r²SCAN gives MoNiMn₂O₆ (R3) (at 6 GPa) (remark: doubtful) a density of states N(E) averaged over approximately E_F ± 0.2 eV of 0.415 states/eV per atom and a largest local magnetic moment (spin contribution) of 4.193 μ_B. revTPSS gives CuSrBaP₂ (Cmc2₁) (biaxially strained by +2% in the (001) plane) a density of states N(E) averaged over approximately E_F ± 0.2 eV of 0.609 states/eV per atom. TPSS predicts that CdFe₄Ta (F4̄3m) has a density of states N(E) averaged over approximately E_F ± 0.2 eV of 0.690 states/eV per atom, a degree of spin polarisation around E_F of 12.11 % and a largest local magnetic moment (spin contribution) of 1.880 μ_B. r²SCAN predicts that In₂AgAu₂Co (R3m) (lattice fixed to that of PdAu₂AgIn₂) has a density of states N(E) averaged over approximately E_F ± 0.2 eV of 0.576 states/eV per atom, a degree of spin polarisation around E_F of -43.10 % and a largest local magnetic moment (spin contribution) of 2.092 μ_B. HSE03 predicts that ScYS (P4/nmm) has a density of states N(E) averaged over approximately E_F ± 0.2 eV of 0.517 states/eV per atom. MS2 predicts that L12 Ir₃Nb has a density of states N(E) averaged over approximately E_F ± 0.2 eV of 0.366 states/eV per atom and an average electron speed at the Fermi level of 6.191 10⁵ m/s. r²SCAN predicts that Ni₄Ir₃W (I4/mmm) has a density of states N(E) averaged over approximately E_F ± 0.2 eV of 0.927 states/eV per atom. r²SCAN predicts that RaN2 (C2/c) (-0.75% biaxial strain in the (010) plane) has a density of states N(E) averaged over approximately E_F ± 0.2 eV of 0.581 states/eV per atom, an energy difference ΔE with respect to the unstrained lattice of 0.728 meV per atom and an average in-plane stress (tensile positive) of -0.581 GPa. PBEsol predicts that Y2Co4Si3P (P4mm) (+2% uniaxial strain along [110]) has a density of states N(E) averaged over approximately E_F ± 0.2 eV of 0.636 states/eV per atom, a degree of spin polarisation around E_F of 14.54 %, a largest local magnetic moment (spin contribution) of 0.393 μ_B, an energy difference ΔE with respect to the unstrained lattice of 3.544 meV per atom and a uniaxial stress (+ tensile, − compressive) of 4.143 GPa. LDA gives NiCo₂W (P4/mmm) (remark: doubtful: the average over energy may be far from the value at the Fermi level itself, and can even change the other way) a density of states N(E) averaged over approximately E_F ± 0.2 eV of 0.509 states/eV per atom. r²SCAN gives Nb₅Sb (Cmmm) (lattice fixed to that of Nb₅Bi) a density of states N(E) averaged over approximately E_F ± 0.2 eV of 0.771 states/eV per atom. r²SCAN predicts that AlWMo₄ (C2/m) (+2% biaxial strain parallel to (001), zero out-of-plane strain) has a density of states N(E) averaged over approximately E_F ± 0.2 eV of 0.540 states/eV per atom and an average in-plane stress (tensile positive) of 10.46 GPa. LAK predicts that TiPtSn (P63/mmc) has a density of states N(E) averaged over approximately E_F ± 0.2 eV of 0.773 states/eV per atom. LDA gives Fe5CoRh2 (I4/mmm) (-1.5% biaxial strain in the (001) plane) a density of states N(E) averaged over approximately E_F ± 0.2 eV of 0.955 states/eV per atom, a degree of spin polarisation around E_F of -39.34 %, a largest local magnetic moment (spin contribution) of 2.760 μ_B, an energy difference ΔE with respect to the unstrained lattice of 4.400 meV per atom and an average in-plane stress (tensile positive) of -3.628 GPa. PBEsol gives Co₂LiSbSe₄ (I4̄2m) a density of states N(E) averaged over approximately E_F ± 0.2 eV of 0.841 states/eV per atom. r2SCAN+rVV10 predicts that Au2CuGa (Fm-3m) has a density of states N(E) averaged over approximately E_F ± 0.2 eV of 0.266 states/eV per atom and an average electron speed at the Fermi level of 12.68 10⁵ m/s. TM predicts that CrPt (Pmma) (remark: not the ground state; doubtful) has a density of states N(E) averaged over approximately E_F ± 0.2 eV of 0.791 states/eV per atom and an average electron speed at the Fermi level of 3.070 10⁵ m/s. LDA predicts that ZrSnSe₂Te₂ (Cm) (biaxially strained by -1.2% in the (100) plane) has a density of states N(E) averaged over approximately E_F ± 0.2 eV of 0.272 states/eV per atom. HSE06 gives MgNi2Al (P4/mmm) a density of states N(E) averaged over approximately E_F ± 0.2 eV of 0.367 states/eV per atom and an average electron speed at the Fermi level of 6.412 10⁵ m/s. PBEsol predicts that RhNb₂Ta₃ (P4/mmm) has a density of states N(E) averaged over approximately E_F ± 0.2 eV of 0.825 states/eV per atom. r²SCAN gives TaSiC₂ (Pmm2) (lattice fixed to that of GeSiC₂) a density of states N(E) averaged over approximately E_F ± 0.2 eV of 0.225 states/eV per atom and an average electron speed at the Fermi level of 6.129 10⁵ m/s. r²SCAN gives Cs2ZnCl3F2 (Amm2) a density of states N(E) averaged over approximately E_F ± 0.2 eV of 0.994 states/eV per atom. WC predicts that Ta₂ZrSi₂ (P4/mbm) has a density of states N(E) averaged over approximately E_F ± 0.2 eV of 0.250 states/eV per atom. PBEsol gives Cu₃Ni₄Co (P3m1) (lattice fixed to that of CoAg₄Cu₃) a density of states N(E) averaged over approximately E_F ± 0.2 eV of 1.260 states/eV per atom, a degree of spin polarisation around E_F of -60.74 % and a largest local magnetic moment (spin contribution) of 1.827 μ_B. r²SCAN gives Ta₂Se₃ (P2₁/m) (biaxially strained by -1.5% in the (100) plane) a density of states N(E) averaged over approximately E_F ± 0.2 eV of 0.366 states/eV per atom, an energy difference ΔE with respect to the unstrained lattice of 4.708 meV per atom and an average in-plane stress (tensile positive) of -2.714 GPa. HSE06 gives Ga₄AgNi (P4/mmm) a density of states N(E) averaged over approximately E_F ± 0.2 eV of 0.259 states/eV per atom. LDA gives Al₂CuIr (Cmme) (under uniaxial strain of -1.6% in the [010] direction) a density of states N(E) averaged over approximately E_F ± 0.2 eV of 0.087 states/eV per atom. PBEsol predicts that Rh₃PtCo₄ (R3m) has a density of states N(E) averaged over approximately E_F ± 0.2 eV of 1.253 states/eV per atom, a degree of spin polarisation around E_F of -17.87 % and a largest local magnetic moment (spin contribution) of 1.810 μ_B. TASK predicts that NiZrSi (P6₃mc) has a density of states N(E) averaged over approximately E_F ± 0.2 eV of 0.220 states/eV per atom. PBEsol gives AuRuBa₄ (C2/m) a density of states N(E) averaged over approximately E_F ± 0.2 eV of 0.750 states/eV per atom, a modulus of rigidity (Hill average) of 6.29 GPa, a polycrystalline Young's modulus (Hill) of 16.20 GPa, a ν_VRH of 0.288, a polycrystalline longitudinal sound velocity of 1.920 km s⁻¹ and a transverse wave speed c_T in a polycrystalline solid of 1.048 km s⁻¹. r²SCAN predicts that ZnMn₃Ca₄ (Pmm2) (at 1.5 GPa) has a density of states N(E) averaged over approximately E_F ± 0.2 eV of 0.823 states/eV per atom, a degree of spin polarisation around E_F of -28.99 % and a largest local magnetic moment (spin contribution) of 4.087 μ_B. r²SCAN predicts that Al₄Cu₂AgIr (P3m1) (under uniaxial strain of +1.6% in the [0001] direction) has a density of states N(E) averaged over approximately E_F ± 0.2 eV of 0.221 states/eV per atom, an energy difference ΔE with respect to the unstrained lattice of 2.782 meV per atom and a uniaxial stress (+ tensile, − compressive) of 3.470 GPa.